Computed values

Calculations on an O vacancy near the interface of HfO₂/SiO₂ on the (001) surface of Si (0.1 Å deep in a-SiO₂ beyond interface no. 3 (second interface of SiO₂ with HfO₂), site bound to 3 Hf) with TASK (remark: one site in one model; shallow levels aren't counted) yield an equilibrium charge state at EF = E_VBM of Si of 1 e and a thermodynamically stable charge state for EF at the Si CBM of 0.00 e.

With TASK, we obtain for an O vacancy with added N near the interface of SiO2 on Si(001) (model 2) (0.8 Å into the Si from interface 1) (remark: one site in one model; shallow levels aren't counted; includes a wider rearrangement of the stack; its depth differs with its charge) an equilibrium charge state at EF = E_VBM of Si of 1 e and a thermodynamically stable charge state for EF at the Si CBM of -1 e.

With r2SCAN, we obtain for interstitial Cl near the Si₄O₅N₂/Si(001) interface (interface 2, 0.1 Å deep in Si, 1 bonded Si neighbours when charged +1, 1 when charged -1) (remark: one site in one model; shallow levels aren't counted; includes a wider rearrangement of the stack; the defect moves or rebonds away from this site) an equilibrium charge state at EF = E_VBM of Si of 1 e and a thermodynamically stable charge state for EF at the Si CBM of -1 e.